Simulation summary

cubic Cu (Fm-3m, no. 225), interstitial-interstitial B–N complex, pair at 1.44 Å in a cell of 108 lattice sites, bridged by 2 host atoms, 6 Cu in the first shell of B, 6 in that of N by r2SCAN meta-GGA → relaxation volume change ΔV_rel on pairing 0.5 Å³, largest shift in position of any host atom 0.58 Å, QTAIM atomic charge q(B) 0.55 e, closest B-Cu contact 2.00 Å, QTAIM atomic charge q(N) -1.65 e, closest N-Cu contact 1.95 Å